Calculated properties

AM05 predicts that Zr3N (space group P6322) has a density of states within about 0.2 eV of the Fermi level of 0.666 states/eV per atom.
DFT (PBEsol) gives PtNi2 (space group Immm) a volume of 12.1 Å³/atom.
DFT (PBE) gives VRuO4 (space group Cmmm) (+1.2% uniaxial strain along [001]) a volume of 10.3 Å³/atom.
PBE+rVV10L predicts that MnTiPb2O6 (space group P4/mmm) (remark: doubtful: it includes the strain energy of another functional's geometry) has an energy of formation of -1.91 eV/atom.
r2SCAN meta-GGA gives ScPb2NbO6 (space group Pmm2) (-0.8% uniaxial strain along [010]) (remark: doubtful) a mean electron mass of 0.96 m_e.
MACE-MPA-0+D3(BJ) (machine-learned potential) gives MnTiSr2O6 (space group Fm-3m) (+1.8% [001]/[110] shear strain) an energy relative to the unstrained cell of 1.162 meV/atom and a shear stress of 1.783 GPa.
PET-OMat-S (machine-learned potential) predicts that ZnSiN2 (space group R3m) has an elastic constant C44 of 78.16 GPa.
DFT (PBEsol) predicts that Ni3Sn4 (space group C2/m) (-1% uniaxial strain along [001]) has a density of states within about 0.2 eV of the Fermi level of 0.409 states/eV per atom, an energy relative to the unstrained cell of 0.788 meV/atom and a uniaxial stress, positive in tension of -1.401 GPa.
PET-MAD-S 1.6 (machine-learned potential) predicts that ZnCdSeTe (space group P3m1) (remark: without LO-TO splitting) has a top optical phonon of 201 cm-1.
PET-MAD-S 1.6 (machine-learned potential) gives CuMgCaS3 (space group P-62c) a volume of 20.9 Å³/atom.
DFT (PBE) predicts that beta-NaS (space group P63/mmc) has a lowest optical phonon at the zone centre (negative if imaginary) of 66.87 cm⁻¹.
PET-OMAD-S (machine-learned potential) gives GaBPSb (space group Pmm2) (remark: doubtful: it relaxed to a cell whose proportions differ from the given one's by over 8%) a bulk modulus of 88 GPa.
RPBE predicts that Ni3FeMn2 (space group Pmmm) has a net moment of 1.95 μB/atom.
DFT (PBEsol) gives Zn5MgO6 (space group Cm) (under uniaxial strain of -2% in the [100] direction) a longest distance from Zn to its first shell of neighbours of 1.988 Å and a mean transverse strain of 0.712 %.
DFT (PBEsol) predicts that Cd3SeTe2 (space group Imm2) has a calculated smallest direct gap of 0.471 eV.
EAM (force field) gives Mo6AlPt (space group Pm-3) a volume of 16.2 Å³/atom.